DFT results

At the GGA-PBE level, orthorhombic InGaAlP3 (Imm2) shows a calculated largest spacing between adjacent energy levels near the Fermi level of 1.583 eV and a calculated HOMO-LUMO gap of 1.583 eV.
At the r²SCAN level, an arsenic atom occupying a germanium lattice site (site 4 of 5) in orthorhombic ordered Sn0.375Ge0.625 (Pmc21) (10% As) shows a density of states within about 0.4 eV of the Fermi energy of 0.157 states/eV per atom.
According to PBE+D3(BJ), a neutral native sulfur interstitial in 2H-MoS2 (P63/mmc) (24-atom cell) (remark: doubtful: the cells may differ in a second way, such as a distortion that only some of them made, so their differences needn't come from the stated change) has a largest atomic shift in the host crystal of 0.959 Å.
According to MACE-MPA-0 (machine-learned potential), a neutral Zn vacancy (4-fold site) in ZnSiO3 (Cm) (40-atom cell, from the pure elements) (remark: doubtful: the cells may differ in a second way, such as a distortion that only some of them made, so their differences needn't come from the stated change) has an E_f of 2.8 eV.
At the GGA-PBEsol level, a tantalum atom occupying a titanium lattice site (site 1 of 4) in monoclinic ordered TiSi0.5Ge0.5 (P21/m) (1 in 16) shows a cell parameter a of 5.025 Å, a unit-cell edge length b of 3.639 Å, a unit-cell edge length c of 13.41 Å, a mean dopant-site bond length (CN = 7) of 2.638 Å and a relative change in volume per atom of 0.179 %.
At the r²SCAN level, C substituting for N in Ti3Zn3N (Fd-3m) (1 in 4) shows a density of states within about 0.4 eV of the Fermi energy of 0.670 states/eV per atom.
According to GGA-PBE, a (110)-oriented tetragonal ordered CoGa0.5Al0.5 surface (P4/mmm) (8.1 Å film) has an average nearest-neighbor distance of 2.450 Å, a film thickness (nucleus to nucleus) of 6.569 Å and a separation of the closest pair of atoms of 2.407 Å.
According to DFT-LDA, a (001)-oriented bronze-phase TiO2 surface (6.3 Å film) has an electron affinity (EA) of 4.9 eV. Experimentally, TiO2 (rutile, P42/mnm) has an electron affinity of 4 eV.
According to PET-OMAD-S (machine-learned potential), orthorhombic ordered Al0.875Ga0.125P0.25As0.75 (Imm2) has an E_form of -0.4 eV per atom.
According to optB88-vdW, a (11-20)-oriented rhombohedral IrNi3 surface (R-3m) (7.8 Å film) has a density of states within about 0.2 eV of the Fermi energy of 1.826 states/eV per atom, a spin polarisation of the electronic states near the Fermi level of -45.29 % and a maximum atom-resolved spin moment of 0.775 μ_B.
At the PBEsol+D3 level, a neutral Cd interstitial in CdO (Fm-3m) (32-atom cell) shows a calculated HOMO-LUMO gap of 0.000 eV.
At the GGA-PBEsol level, B2 MgAu shows a density of states within about 0.4 eV of the Fermi energy of 0.278 states/eV per atom, an arithmetic mean of the Voigt and Reuss shear moduli of 33.12 GPa, an E_Hill of 88.91 GPa, an elastic modulus C11 of 112.2 GPa, an elastic modulus C12 of 84.81 GPa and an elastic modulus C44 of 58.92 GPa.